{"compound": "monoclinic MnCl2", "space_group": "C2/m, no. 12", "system": "fixed MnBr2 cell", "method": "rev-vdW-DF2", "calculated band gap Eg [eV]": 1.95}
{"compound": "hexagonal MoTiN2", "space_group": "P-6m2, no. 187", "method": "DFT (PBEsol)", "calculated band gap Eg [eV]": 0.00}
{"compound": "monoclinic Ga2SrBaAs2", "space_group": "Pm, no. 6", "method": "DFT (r2SCAN)", "calculated band gap Eg [eV]": 0.31}
{"compound": "trigonal InAu3Pd", "space_group": "P3m1, no. 156", "method": "rev-vdW-DF2", "calculated band gap Eg [eV]": 0.00}
{"compound": "tetragonal TiZr2HfO8", "space_group": "I-42m, no. 121", "method": "hybrid DFT (HSE06)", "calculated band gap Eg [eV]": 5.08}
{"compound": "BaTiO3", "space_group": "Pm", "system": "+1.5% biaxial strain in the (001) plane", "method": "GLLB-SC", "calculated band gap Eg [eV]": 3.78, "experiment": "unstrained BaTiO3 (tetragonal, P4mm): band gap = 3.3 eV"}
{"compound": "zinc blende SnC", "method": "hybrid DFT (HSE06)", "remark": "doubtful: the k-points may have missed a band edge, or a crossing of bands", "calculated band gap Eg [eV]": 2.04}
{"compound": "W2SSe3", "system": "nanosheet, uniaxial strain εyy = +2%, y in-plane and ⊥ shortest lattice vector", "method": "HSE06@PBE", "calculated band gap Eg [eV]": 1.98}